Calculated properties

Cs2SnGeBr6 (P4/m, tetragonal), +2.4% biaxial strain in the (100) plane
functional: r²SCAN
hole mass (harmonic mean over directions): 0.067 m_e

GeSn2S3Se3 (P3m1, trigonal)
functional: LAK
hole mass (harmonic mean over directions): 0.539 m_e

baddeleyite-type hafnium dioxide, at 7.5 GPa
functional: GGA-PBE
remark: doubtful
hole mass (harmonic mean over directions): 3.211 m_e

PtSe2, sheet, on the lattice of HfSe2
functional: r²SCAN
hole mass (harmonic mean over directions): 0.802 m_e

Ag6S2HCl (C2)
functional: GGA-PBEsol
remark: doubtful
hole mass (harmonic mean over directions): 0.978 m_e

LaY2AlO6 (P3m1, trigonal)
functional: GGA-PBE
remark: doubtful
hole mass (harmonic mean over directions): 7.912 m_e

Ag3Cu5O4 (Cm, monoclinic), -1.5% biaxial strain in the (001) plane
functional: vdW-DF-cx
remark: doubtful: the gap is so narrow that the bands may be inverted
hole mass (harmonic mean over directions): 0.536 m_e

Ag2TaNbO6 (C2, monoclinic)
functional: GGA-PBEsol
hole mass (harmonic mean over directions): 1.433 m_e

ZrSnO4 (Cmmm)
functional: r²SCAN
hole mass (harmonic mean over directions): 1.728 m_e

Sn4Ge2HfSiO16 (Fmmm), +2.4% shear strain between [001] and [010]
functional: GGA-PBE
hole mass (harmonic mean over directions): 1.984 m_e
energy relative to the unstrained cell: 0.975 meV/atom
shear stress: 1.153 GPa

Cd4Se2STe (Pmm2, orthorhombic), +3% uniaxial strain along [100]
functional: r²SCAN
remark: doubtful
hole mass (harmonic mean over directions): 0.267 m_e

SnSi3O8 (Pmm2)
functional: GGA-PBE
hole mass (harmonic mean over directions): 1.392 m_e

K2TaNbO6 (Amm2, orthorhombic)
functional: DFT-LDA
remark: doubtful
hole mass (harmonic mean over directions): 1.465 m_e

wurtzite aluminium antimonide, +1% biaxial strain in the (11-20) plane, other dimensions held
functional: AM05
hole mass (harmonic mean over directions): 0.202 m_e
energy relative to the unstrained cell: 2.362 meV/atom
mean in-plane stress, positive in tension: 1.232 GPa
experiment: unstrained AlSb (F-43m): hole mass 0.4 m_e

LaYTa2S8 (Cm, monoclinic)
functional: GGA-PBE
hole mass (harmonic mean over directions): 2.263 m_e

YSc2AlN4 (C2), +0.75% biaxial strain in the (100) plane
functional: GGA-PBEsol
remark: doubtful: the gap is so narrow that the bands may be inverted
hole mass (harmonic mean over directions): 0.334 m_e

ZnHfSb2 (R3m)
functional: GGA-PBE
remark: doubtful: the gap is so narrow that the bands may be inverted
hole mass (harmonic mean over directions): 0.402 m_e

NbVO5 (Cm, monoclinic), -1.2% biaxial strain in the (001) plane
functional: GGA-PBE
remark: doubtful
hole mass (harmonic mean over directions): 2.075 m_e

Zn3InScO6 (R3m, rhombohedral)
functional: DFT-LDA
hole mass (harmonic mean over directions): 1.477 m_e

MgLa2O4 (I4/mmm), +1.6% biaxial strain in the (001) plane
functional: r²SCAN
remark: doubtful
hole mass (harmonic mean over directions): 1.875 m_e

B1 magnesium telluride
functional: PW91
remark: doubtful: the gap is so narrow that the bands may be inverted
hole mass (harmonic mean over directions): 0.450 m_e

W3MoS4Se4 (Pm), +0.75% uniaxial strain along [010]
functional: GGA-PBE
hole mass (harmonic mean over directions): 0.764 m_e

GaAl2P3 (I-4m2, tetragonal), +2% biaxial strain in the (100) plane
functional: rSCAN
hole mass (harmonic mean over directions): 0.317 m_e
energy relative to the unstrained cell: 9.490 meV/atom
mean in-plane stress, positive in tension: 3.712 GPa

LiBiO3 (lithium bismuthate) (R-3c, rhombohedral)
functional: GGA-PBEsol
remark: doubtful
hole mass (harmonic mean over directions): 2.628 m_e

CsAu3O2 (P-3m1), -2.25% biaxial strain in the (10-10) plane
functional: vdW-DF-cx
remark: doubtful: it relaxed to a cell whose proportions differ from the given one's by over 8%
hole mass (harmonic mean over directions): 0.423 m_e
energy relative to the unstrained cell: 3.090 meV/atom
mean in-plane stress, positive in tension: -1.021 GPa

CuScW2O8 (P2, monoclinic)
functional: DFT-LDA
remark: doubtful
hole mass (harmonic mean over directions): 1.890 m_e

Cd4Hg2S3Se3 (P3m1, trigonal)
functional: rSCAN
remark: doubtful: the gap is so narrow that the bands may be inverted
hole mass (harmonic mean over directions): 0.183 m_e

Mo2SSeTe2 (Cm)
functional: rVV10
hole mass (harmonic mean over directions): 1.460 m_e

NaNbO3 (sodium metaniobate) (R3m, rhombohedral)
functional: GLLB-SC
remark: doubtful
hole mass (harmonic mean over directions): 1.799 m_e

LiInS2 (lithium indium disulfide) (P3m1, trigonal)
functional: GGA-PBEsol
hole mass (harmonic mean over directions): 0.795 m_e
shear modulus (Hill average): 14.33 GPa
Young's modulus (Hill average): 38.05 GPa
elastic constant C11: 69.80 GPa
elastic constant C12: 35.74 GPa

zinc-blende InP (F-43m)
functional: r²SCAN
hole mass (harmonic mean over directions): 0.165 m_e
experiment: hole mass 0.64 m_e

Cs2CdSnBr5Cl (Amm2, orthorhombic), on the lattice of Cs2PbSnBr5Cl
functional: GGA-PBEsol
hole mass (harmonic mean over directions): 0.281 m_e